DFT results

The (100) surface of Mn3Co4Ga (I4/mmm) (6.0 Å film) was studied in HSE, where its near-Fermi-level density of states (DOS, window half-width ≈ 0.2 eV) equals 0.308 states/eV per atom, its spin polarization near the Fermi level equals 2.13 % and its highest spin moment of any atom equals 3.902 μ_B.
the (101) tetragonal Au4Ti surface (I4/m) (d_slab = 16.9 Å) was studied in HSE, where its near-Fermi-level density of states (DOS, window half-width ≈ 0.2 eV) equals 0.315 states/eV per atom.
orthorhombic Pd3Te2 (Ibam) was studied in HSE12, where its near-Fermi-level density of states (DOS, window half-width ≈ 0.2 eV) equals 0.434 states/eV per atom.
the (010) orthorhombic Al5HfRh6 surface (Cmmm) (d_slab = 12.6 Å) was studied in r²SCAN, where its near-Fermi-level density of states (DOS, window half-width ≈ 0.2 eV) equals 0.415 states/eV per atom.
Within r2SCAN+SOC, the (001) tetragonal BaIr4Si4 surface (I4/m) (d_slab = 8.2 Å) is found to have a near-Fermi-level density of states (DOS, window half-width ≈ 0.2 eV) of 0.490 states/eV per atom.
Within r²SCAN, the (11-20) rhombohedral C3Si4Sn surface (R3m) (d_slab = 8.3 Å) is found to have a near-Fermi-level density of states (DOS, window half-width ≈ 0.2 eV) of 0.206 states/eV per atom.
the (110) tetragonal NbRu5Si4 surface (P4/mmm) (d_slab = 4.1 Å) was studied in GGA-PBEsol, where its near-Fermi-level density of states (DOS, window half-width ≈ 0.2 eV) equals 0.818 states/eV per atom.
The (110) surface of LaYAgAl (P4mm) (5.0 Å film) was studied in GGA-PBEsol, where its near-Fermi-level density of states (DOS, window half-width ≈ 0.2 eV) equals 1.276 states/eV per atom.